crystal & space group & case & method & remark & result \\
\hline
monoclinic Hf$_{4}$S$_{5}$Se$_{3}$ & Pm & - & optB88-vdW & - & calculated minimum direct band gap 0.810 eV \\
monoclinic BiInSe$_{3}$ & P2$_{1}$/m & - & DFT (LDA) & - & V/N 27.1 Å³ per atom \\
orthorhombic InGaNAs & Pmc2$_{1}$ & - & PET-OMat-S (machine-learned potential) & - & K$_{0}$ 82 GPa \\
InAl2NP2 & I-4m2 & +1.5% shear strain between [100] and [001] & PET-OMAD-S (machine-learned potential) & - & directionally averaged lattice thermal conductivity κ$_{L}$ at 300 K 12.35 W/m·K; lattice thermal conductivity perpendicular to the c axis at 300 K 15.58 W/m·K; κ$_{l}$,avg (300 K, no isotope scattering) 12.37 W/m·K \\
rhombohedral Ga$_{2}$SbAs & R3m & (2,2) superlattice & DFT-PBEsol & - & density of states N(E) averaged over approximately E$_{F}$ ± 0.4 eV 0.047 states/eV per atom \\
trigonal In$_{2}$Al$_{2}$P$_{3}$As & P3m1 & fixed Ga$_{2}$Al$_{2}$P$_{3}$As cell & DFT (r2SCAN) & - & frequency of the lowest Γ-point optical mode (negative values denote imaginary frequencies) 35.74 cm^-1; average ε$_{∞}$ 8.336; directionally averaged long-wavelength refractive index 2.887 \\
rhombohedral In$_{3}$GaPSb$_{3}$ & R3m & at 0.5 gigapascals & hybrid DFT (HSE06) & - & density of states N(E) averaged over approximately E$_{F}$ ± 0.2 eV 0.022 states/eV per atom \\
trigonal Pt$_{2}$Zn$_{2}$Si & P$\bar{3}$m1 & fixed Pt$_{2}$Zn$_{2}$Ge cell & BLYP & doubtful: it relaxed to a cell whose proportions differ from the given one's by over 8% & density of states N(E) averaged over approximately E$_{F}$ ± 0.2 eV 0.353 states/eV per atom \\